Benchmark for Na3Au(S2O3)2·2H2O (P21/c)

Density. Calculations give 3.15 g/cm³ with r2SCAN meta-GGA. Measurements give 3.09 g/cm³ (monoclinic).